Computed values

low quartz SiO2(10-10) with 7.6 vicinal hydroxyls per nm², Si atom (in SiH3; bonded to 3 H, and to O of the surface) of the adsorbed product of the step O-H* + SiH3(NiPr2) → O-SiH3* + HNiPr2, coverage 0.76 per nm² by r²SCAN ΔSCF on r²SCAN+rVV10 geometries (remark: not checked against measurements; the product may have lower forms) → Si 2p3/2 core-level shift with respect to gaseous SiH3(NiPr2) (its Si bound to 3 H and N) 1.00 eV, Si 2p3/2 initial-state shift with respect to Si bound to 3 H and N in the gas-phase SiH3(NiPr2) molecule 1.36 eV, screening (final-state) component of the Si 2p3/2 XPS shift relative to Si bonded to 3 H and N in free SiH3(NiPr2) molecules -0.36 eV